{"compound": "Ba3Ti2O7", "space_group": "No. 139", "method": "DFT-r2SCAN", "electronic part of the relative permittivity at the r²SCAN level": 5.15}
{"compound": "CaAl2O4", "space_group": "No. 11", "method": "DFT-r2SCAN", "electronic part of the relative permittivity at the r²SCAN level": 3.08}
{"compound": "Ag3PS4", "space_group": "No. 31", "method": "DFT-r2SCAN", "electronic part of the relative permittivity at the r²SCAN level": 6.43}
{"compound": "Li5AlCl8", "space_group": "No. 65", "method": "DFT-r2SCAN", "electronic part of the relative permittivity at the r²SCAN level": 2.78}
{"compound": "Si2Se", "space_group": "No. 63", "method": "DFT-r2SCAN", "electronic part of the relative permittivity at the r²SCAN level": 7.89}
{"compound": "calcite-type AlBO3", "space_group": "No. 167", "method": "DFT-r2SCAN", "electronic part of the relative permittivity at the r²SCAN level": 3.04}
{"compound": "zinc-blende InP", "experiment": "electronic permittivity 9.79 (zincblende)", "method": "DFT-r2SCAN", "electronic part of the relative permittivity at the r²SCAN level": 9.62}
{"compound": "KErSe2", "space_group": "R-3m", "method": "DFT-r2SCAN", "electronic part of the relative permittivity at the r²SCAN level": 5.02}
{"compound": "ScAsS4", "space_group": "No. 2", "method": "DFT-r2SCAN", "electronic part of the relative permittivity at the r²SCAN level": 6.07}
{"compound": "AuCl", "space_group": "No. 141", "method": "DFT-r2SCAN", "electronic part of the relative permittivity at the r²SCAN level": 5.02}
{"compound": "MgCd2ZnTe4", "space_group": "No. 82", "method": "DFT-r2SCAN", "electronic part of the relative permittivity at the r²SCAN level": 6.80}
{"compound": "SeI2", "space_group": "No. 136", "method": "DFT-r2SCAN", "electronic part of the relative permittivity at the r²SCAN level": 9.61}